{"formula": "clean Co(0001) surface", "case": "N atom (in CH3N; bonded to C, and to 3 Co of the surface) of the adsorbed product of the step NMe2* → NMe* + CH3* (earlier: NMe2 is adsorbed alone), at a coverage of 1.19/nm²", "xc": "RPBE ΔSCF on r2SCAN+rVV10 geometries", "remark": "its lab check passed, but had no case like this; the product may have lower forms", "N 1s binding energy (referenced to the Fermi level, calibrated to one measured line) [eV]": 397.06}
{"formula": "θ-TaN(0001), with a full layer of NH in the places of the next N", "case": "surface N atom (bonded to H and 3 Ta, and to Hf of the adsorbate; 0.1 Å above the adsorbate-free surface's top heavy atom; one of 2 alike) beside the adsorbed product of the step N-H* + Hf(NMe2)4 → N-Hf(NMe2)3* + HNMe2, coverage 1.12 per nm²", "xc": "RPBE ΔSCF on r2SCAN+rVV10 geometries", "remark": "its lab check passed, but had no case like this; an idealized termination; the program warned about the relaxation's electronic state; the slab is probably too thin, so it may be 0.4 eV off; the product may have lower forms", "N 1s binding energy (referenced to the Fermi level, calibrated to one measured line) [eV]": 396.93, "nitrogen 1s core-electron binding energy shift (ΔCEBE) from the same level in the substrate [eV]": -1.09}